MgTe(11-20)/TiO2(112) [I41/amd] by r2SCAN+rVV10 with HSE06 band edges -> valence offset (film less substrate) 2.85 eV, conduction offset (film less substrate) 2.37 eV
RbCl(100)/Ag2GeO3(001) by r2SCAN+rVV10 with HSE06 band edges -> valence offset (film less substrate) -2.27 eV, conduction offset (film less substrate) 2.78 eV
P-4m2 InGaAs2(112) [zincblende (110)] on Imma Zn2SnO4(010) [spinel (110)] by r2SCAN+rVV10 with HSE06 band edges -> valence offset (film less substrate) 2.21 eV, conduction offset (film less substrate) -0.0446 eV
Cu3NbS4(100)/Ba2MgWO6(100) by r2SCAN+rVV10 with HSE06 band edges -> valence offset (film less substrate) 0.400 eV, conduction offset (film less substrate) -1.31 eV